Simulation summary

orthorhombic Cu3Hg4Pt (space group No. 47); PET-OMAD-S (machine-learned potential); E_form: 0.07 eV per atom
rhombohedral NiPd2Sb4 (space group No. 166); rMS-RPBEl (remark: doubtful: it includes the strain energy of another functional's geometry); E_form: -0.31 eV per atom
tetragonal ZnRuCa2O6 (space group No. 87); WC (remark: doubtful: it includes the strain energy of another functional's geometry); E_form: -1.90 eV per atom
rhombohedral SnPb3MgTe5 (space group No. 160); MACE-MPA-0 (machine-learned potential); E_form: -0.48 eV per atom
Ti4TaCu5 (space group P4/mmm); PET-OMat-S (machine-learned potential); E_form: -0.02 eV per atom
tetragonal CdTl2GeS4 (space group No. 121); MACE-MPA-0 (machine-learned potential); E_form: -0.46 eV per atom
rhombohedral Y3AsO6 (space group No. 148); r2SCAN+rVV10 (remark: doubtful: it includes the strain energy of another functional's geometry); E_form: -3.19 eV per atom
Rh3Ag2Cu2 (space group I4mm); vdW-DF3-opt2 (remark: doubtful: it includes the strain energy of another functional's geometry); E_form: 0.13 eV per atom
Nb4ReMo (space group Cmmm); DFT (LDA) (remark: doubtful: it includes the strain energy of another functional's geometry); E_form: -0.17 eV per atom
trigonal Hg6TeS5 (space group No. 157); DFT (LDA); E_form: -0.31 eV per atom
trigonal SnZr2S3Se3 (space group No. 156); rev-vdW-DF2; E_form: -1.14 eV per atom
tetragonal CuFr2Cl5 (space group No. 123); MS2 (remark: doubtful: it includes the strain energy of another functional's geometry); E_form: -1.27 eV per atom
orthorhombic GaCo6Fe5 (space group No. 65); SOGGA (remark: doubtful: it includes the strain energy of another functional's geometry); E_form: -0.10 eV per atom
rhombohedral Sn3CdSe2Te2 (space group No. 160); SevenNet-0 (machine-learned potential); E_form: -0.39 eV per atom
cubic SnFe2Zr (space group No. 225); PET-OMat-S (machine-learned potential); E_form: -0.22 eV per atom
YCoIn (space group C2/m); vdW-DF-cx (remark: doubtful: it includes the strain energy of another functional's geometry); E_form: -0.32 eV per atom
Sc3SiSe2 (space group C2/m), C2/m order; DFT-r2SCAN; E_form: -1.56 eV per atom
tetragonal Cd2CuIr4Mn (space group No. 123); DFT-PBEsol (remark: doubtful: it relaxed to a cell whose proportions differ from the given one's by over 8%); E_form: 0.26 eV per atom
Zn3SnHg2S6 (space group P1); MACE-MPA-0 (machine-learned potential); E_form: -0.45 eV per atom
tetragonal CdB2O4 (space group No. 87); DFT-PBEsol; E_form: -2.02 eV per atom
Y3Se2S2 (space group C2/m); BEEF-vdW (remark: doubtful: it includes the strain energy of another functional's geometry); E_form: -1.99 eV per atom
tetragonal CoTa5Si2 (space group No. 115); DFT-r2SCAN; E_form: -0.24 eV per atom
Sr6AsP2At3 (space group C2/c); optPBE-vdW (remark: doubtful: it includes the strain energy of another functional's geometry); E_form: -1.53 eV per atom
trigonal TiCdSO6 (space group No. 163); DFT-r2SCAN; E_form: -1.82 eV per atom